Computed values

At the r²SCAN level, AlTi₇ in P6̄m2, no. 187 shows an energy of formation of -0.11 eV per atom.
According to PBE, Pt₅Pd₂Rh in I4/mmm, no. 139 has an energy of formation of -0.01 eV per atom.
At the HSE06 level, ordered Mg₂.₅Cd₀.₅Sb₂ in P3m1, no. 156 shows an energy of formation of -0.41 eV per atom.
At the r²SCAN level, AlFe₈Mn₃S₁₆ in Pm, no. 6 shows an energy of formation of -0.71 eV per atom.
At the r²SCAN level, Ti2CSb in P63/mmc shows an energy of formation of -0.77 eV per atom.
At the PBE level, CuMgGd₂ in Fm3̄m, no. 225 shows an energy of formation of -0.07 eV per atom.
At the r²SCAN+rVV10 level, Bi₂Ag₃RbCs₂ in R3̄m, no. 166 shows an energy of formation of -0.30 eV per atom.
According to r²SCAN, Bi₂Pd₃S₂ in R3̄m, no. 166 has an energy of formation of -0.33 eV per atom.
At the r²SCAN+rVV10 level, Rb2Ag2CrS4 in Ibam shows an energy of formation of -0.84 eV per atom.
According to r²SCAN, AlFe₃O₆ in R3m, no. 160 has an energy of formation of -2.00 eV per atom.
According to r²SCAN+D3, Sb₂OCl₈ in P1̄, no. 2 has an energy of formation of -0.85 eV per atom.
At the r²SCAN level, SrNi2 in Fd-3m shows an energy of formation of 0.10 eV per atom.
At the r²SCAN level, Bi₂AgCsO₄ in C2/m, no. 12 shows an energy of formation of -1.13 eV per atom.
At the r²SCAN level, Li7Rh in P21/m shows an energy of formation of -0.02 eV per atom.
At the PBE level, Ba₂MgB₂O₆ in R3̄m, no. 166 shows an energy of formation of -2.76 eV per atom.
At the r²SCAN level, lithium hexafluorotitanate in Fddd, no. 70 shows an energy of formation of -3.49 eV per atom.
According to r²SCAN, Fe₂Sr₂O₅ in Pmmm, no. 47 has an energy of formation of -2.32 eV per atom. In the lab, Fe2Sr2O5 (Ima2) shows a formation enthalpy of -509.6 kcal/mol, or -2.455 eV/atom (298 K).
According to r²SCAN+rVV10, K₃₅F₃₉ in I4/mmm, no. 139 has an energy of formation of -2.82 eV per atom.
At the PBE level, magnesium hydroxyphosphate in P1̄, no. 2 shows an energy of formation of -2.37 eV per atom.
According to PBEsol, Ta₂Ti₃N₆ in I4̄m2, no. 119 has an energy of formation of -1.56 eV per atom.
At the r²SCAN level, CuReO4 in Cc shows an energy of formation of -1.41 eV per atom.
According to r²SCAN, ordered Sr₀.₅Ca₀.₅Co₂As₂ in Cmmm, no. 65 has an energy of formation of -0.59 eV per atom.
According to r²SCAN, NbAu₂Se₂ in Imm2, no. 44 has an energy of formation of -0.42 eV per atom.
According to r²SCAN, PtBe₂S₃ in P4̄m2, no. 115 has an energy of formation of -0.99 eV per atom.